Simulation summary

## an O vacancy with added N near the interface of amorphous HfO2 on amorphous In2O3, 2.0 Å into the amorphous HfO2 from interface 1
TASK results
remark: one site in one model; shallow levels aren't counted; the passivant doesn't stay bonded at the defect; the defect moves or rebonds away from this site; includes a wider rearrangement of the stack; a more oxidized form may be more stable
stable charge state at the VBM of amorphous In₂O₃: 5 e
equilibrium charge state at EF = EC in a-In₂O₃: -1 e